DFT results

r2SCAN+rVV10 predicts that a (001)-oriented surface of Sr$_2$SnSbAs (P2$_1$/m, monoclinic) (SrSb termination above Sn) has a surface energy of 0.51 J/m2.
DFT (r2SCAN) gives the (120) surface of Cu2CdSiS4 (Pmn21) (ending in CuS over CdS and S) a surface energy of 0.31 J/m2.
hybrid DFT (HSE06) predicts that the (102) surface of Cu4CdZnSn2S8 (P-42m) (ending in S over Cu2ZnSnS2, from the bulk band edges) has an ionization energy of 5.90 eV.
DFT (r2SCAN) gives the (0001) surface of TmCuGe (P63/mmc) (ending in CuGe over Tm) a work function of 4.94 eV.
PBE0 gives a substitutional B impurity at the Si site complexed with a substitutional P impurity at the Si site in beta-Si$_3$N$_4$ (remark: some electrons of B_Si–P_Si(-4) may be the host's own; B_Si–P_Si(-4) may not be converged) a metastable transition level above valence band (-3/-4) of 5.97 eV.
DFT (r2SCAN) predicts that a (110)-oriented surface of Y$_4$IrIn (F-43m, cubic) (In termination above 5 Y and, on the other side, Y$_6$Ir$_2$In$_2$ termination above In) has a mean surface energy of 1.20 J/m² and a mean tensile surface stress averaged over directions of 0.5 N/m.
DFT (r2SCAN) predicts that a (10-11)-oriented surface of SrGe$_7$P$_{12}$ (R-3, rhombohedral) (Sr termination above Ge, from the bulk band edges) has an ionization energy of 3.76 eV.
DFT (r2SCAN) predicts that the (110) surface of BaB6 (Pm-3m) (ending in half a plane of BaB2 over 2 B) has an outer atoms move out from slab middle (Ba) of -0.03 Å and an outer atoms move out from slab middle (B) of -0.27 Å.
r2SCAN with HSE06 band edges predicts that a substitutional Cr impurity at the Sn site in chalcopyrite BeSnP$_2$ (under the most favorable growth conditions for the defect) (remark: further charges may be stable) has a formation energy with Fermi level at valence band top (charge 0) of 1.51 eV, a formation energy with Fermi level at valence band top (charge -1) of 2.40 eV and a formation energy with Fermi level at valence band top (charge -2) of 4.09 eV.
r2SCAN+rVV10 with HSE06 band edges gives a substitutional Fe impurity at the W site in 2H-WS$_2$ (P6$_3$/mmc, hexagonal) a transition level above valence band (+1/0) of 0.21 eV, a transition level below conduction band (+1/0) of 1.37 eV, a transition level above valence band (0/-1) of 0.56 eV, a transition level below conduction band (0/-1) of 1.01 eV, a transition level above valence band (-1/-2) of 1.34 eV and a transition level below conduction band (-1/-2) of 0.23 eV.
hybrid DFT (HSE06) predicts that a native Ba interstitial in BaAs$_2$O$_6$ (C2/c, monoclinic) (remark: further charges may be stable) has a transition level above valence band (+2/0) of 3.01 eV and a transition level below conduction band (+2/0) of 2.00 eV.
DFT (r2SCAN) gives a (31-2)-oriented surface of Ag$_2$PbO$_2$ (C2/c, monoclinic) (half a plane of Ag termination above O) a tensile surface stress averaged over directions of 0.1 N/m.
hybrid DFT (HSE06) predicts that a substitutional P impurity at the Si site in Na$_2$MgSi$_5$O$_{12}$ (P2/c, monoclinic) (4g site at (0.2, 0.34, 0.46)) has a transition level above valence band (+1/-1) of 5.64 eV and a transition level below conduction band (+1/-1) of 1.36 eV.
r2SCAN+rVV10 gives a (110)-oriented surface of Bi(TeO$_3$)I (P2$_1$/c, monoclinic) (O termination above O (out of TeO$_2$), Te, TeO (out of TeO$_2$) and O) an outer atoms move out from slab middle (O) of -0.18 Å.
DFT (r2SCAN) gives D024 TiPt$_3$ (P6$_3$/mmc, hexagonal) a theoretical band gap with spin-orbit coupling of 0.00 eV.
DFT (r2SCAN) predicts that a substitutional Mg impurity at the Zr site complexed with an O vacancy in monoclinic ZrO$_2$ (remark: the host may rearrange around Mg_Zr–v_O(+2)) has a transition level above valence band (+2/0) of 0.28 eV.